Calculated properties

With vdW-DF-C09, we obtain for Al8IrPt4Rh (P2/m, #10) (remark: doubtful: it includes the strain energy of another functional's geometry) an energy of mixing from RhPt2Al4 and IrPt2Al4 in the R-3m structure of 0.246 meV/atom.